Simulation summary

Tl2C2O4 (space group No. 14), holes in the valence band / HSE06+SOC / S (900 K, doping 1e+18 cm⁻³) 769 uV/K / S (900 K, doping 1e+19 cm⁻³) 570 uV/K / S (900 K, doping 1e+20 cm⁻³) 373 uV/K / S (900 K, doping 1e+21 cm⁻³) 182 uV/K
LaAl3(BO3)4 (space group No. 155), mobile electrons / HSE06+SOC / S (900 K, doping 1e+18 cm⁻³) -747 uV/K / S (900 K, doping 1e+19 cm⁻³) -549 uV/K / S (900 K, doping 1e+20 cm⁻³) -351 uV/K / S (900 K, doping 1e+21 cm⁻³) -155 uV/K
Cs2Li14Pb3O14 (space group No. 71), mobile electrons / HSE06+SOC / S (900 K, doping 1e+18 cm⁻³) -571 uV/K / S (900 K, doping 1e+19 cm⁻³) -374 uV/K / S (900 K, doping 1e+20 cm⁻³) -188 uV/K / S (900 K, doping 1e+21 cm⁻³) -53 uV/K
Cd(N2H5)2(SO4)2 (space group No. 2), mobile electrons / r2SCAN+SOC / S (900 K, doping 1e+18 cm⁻³) -617 uV/K / S (900 K, doping 1e+19 cm⁻³) -420 uV/K / S (900 K, doping 1e+20 cm⁻³) -227 uV/K / S (900 K, doping 1e+21 cm⁻³) -73 uV/K
MgC2 (space group No. 136), holes in the valence band / r2SCAN+SOC / S (900 K, doping 1e+18 cm⁻³) 855 uV/K / S (900 K, doping 1e+19 cm⁻³) 657 uV/K / S (900 K, doping 1e+20 cm⁻³) 459 uV/K / S (900 K, doping 1e+21 cm⁻³) 264 uV/K
Sr2BiInO6 (space group P21/c), electrons / HSE06+SOC / S (900 K, doping 1e+18 cm⁻³) -529 uV/K / S (900 K, doping 1e+19 cm⁻³) -333 uV/K / S (900 K, doping 1e+20 cm⁻³) -152 uV/K
RbLi2(BH4)3 (space group No. 180), mobile electrons / HSE06+SOC / S (900 K, doping 1e+18 cm⁻³) -552 uV/K / S (900 K, doping 1e+19 cm⁻³) -354 uV/K / S (900 K, doping 1e+20 cm⁻³) -170 uV/K / S (900 K, doping 1e+21 cm⁻³) -47 uV/K
Na2O2 (space group P-62m), holes / r2SCAN+SOC / S (900 K, doping 1e+18 cm⁻³) 855 uV/K / S (900 K, doping 1e+19 cm⁻³) 657 uV/K / S (900 K, doping 1e+20 cm⁻³) 459 uV/K / S (900 K, doping 1e+21 cm⁻³) 264 uV/K